Simulation summary

Crystal, Space group, Case, Functional, Result
InSc3N4, Pm-3m, "-3% uniaxial strain along [111], other dimensions held", MACE-MPA-0+D3(BJ) (machine-learned potential), elastic strain energy 13.87 meV per atom; σ_uniaxial (tensile > 0) -13.14 GPa
GaAl4InN6, Cm, -, PBEsol, formation energy -1.06 eV atom⁻¹
W2SrBaO8, I-4, -, HSE06, highest Γ-point phonon frequency of the simulation cell 960.6 cm-1; ΔH_mix relative to BaWO4 (I41/a) and SrWO4 (I41/a) 9.327 meV per atom
SnAg5, R32, on the lattice of Pd5Sn, PBEsol, ρ_0 × λ (∥ c) 15.24 10⁻¹⁶ Ω m²
SrAsH, P21/m, -, HSE06, calculated E_gap 1.24 eV
Al2BiLaO6, I4mm, -, PBEsol, mean electronic dielectric constant ε_∞ 5.669; long-wavelength index of refraction (isotropic average) 2.381; linear birefringence (e-ray index minus o-ray index) -0.105
InGa3Sb3As, Pmm2, -, HSE06, ΔH_mix relative to InGa3As4 (Pmm2) and InGa3Sb4 (Pmm2) 26.05 meV per atom
Zn3PbTeSSe2, Cm, -, MACE-MPA-0 (machine-learned potential), formation energy -0.52 eV atom⁻¹
ZnAu, P4/nmm, -, optB88-vdW, density of states N(E) averaged over approximately E_F ± 0.4 eV 0.331 states/eV per atom
AlSiP, R3m, +1.5% biaxial strain in the (11-20) plane, PBEsol, calculated E_gap 0.85 eV
AuPdLaCa, F-43m, -, r2SCAN-L, formation energy -0.77 eV atom⁻¹
K2CsI3, P-3m1, -, r²SCAN, frequency of the lowest Γ-point optical mode (negative values denote imaginary frequencies) 38.41 cm-1; mean electronic dielectric constant ε_∞ 2.709; long-wavelength index of refraction (isotropic average) 1.646; linear birefringence (e-ray index minus o-ray index) 0.008